First-principles data

r²SCAN predicts that Pd on Li's site in ferroelectric LiTaO3 in R3c has a distance from the Pd atom to its nearest neighbour, O (charge +3) of 1.99 Å, a displacement of the Pd atom from the lattice site (charge +3) of 0.28 Å, a distance from the Pd atom to its nearest neighbour, O (charge +2) of 2.04 Å, a displacement of the Pd atom from the lattice site (charge +2) of 0.22 Å, a distance from the Pd atom to its nearest neighbour, O (charge +1) of 2.17 Å and a displacement of the Pd atom from the lattice site (charge +1) of 0.12 Å. DD-RSH-CAM gives Pd on Zr's site in HfZrO4 in Cmmm (remark: this charge state isn't settled) a distance from the Pd atom to its nearest neighbour, O (charge +2) of 1.94 Å, a displacement of the Pd atom from the lattice site (charge +2) of 0.19 Å, a distance from the Pd atom to its nearest neighbour, O (charge +1) of 1.96 Å and a displacement of the Pd atom from the lattice site (charge +1) of 0.05 Å. r²SCAN predicts that Pd in an interstitial position (Pd(i)) in rhombohedral yttrium oxide fluoride (remark: this charge state isn't settled) has a distance from the Pd atom to its nearest neighbour, O (charge +2) of 2.08 Å. HSE06 predicts that Pd in an interstitial position (Pd(i)) in normal spinel magnesium aluminum oxide (remark: the guest may have taken a host atom's site) has a distance from the Pd atom to its nearest neighbour, O (charge +4) of 1.95 Å.